Cs3SnPSe7 in P-1, neutral cesium vacancy defect (Vac_Cs) (9-fold site), 24-atom host supercell
functional: HSE06
calculated largest gap near E_F: 1.696 eV
calculated gap between the highest occupied and lowest unoccupied levels: 0.569 eV
M_tot per cell: 1 μ_B
largest local spin magnetic moment μ_spin: 0.362 μ_B
experiment: undoped Cs3SnPSe7 (triclinic, P-1): band gap = 2.09 eV

Sc5In3N8 (scandium indium nitride) in Cmmm, neutral scandium on the indium site (Sc_In) (site 3 of 3), 32-atom host supercell
functional: LC-ωPBE
calculated largest gap near E_F: 6.566 eV
calculated gap between the highest occupied and lowest unoccupied levels: 6.566 eV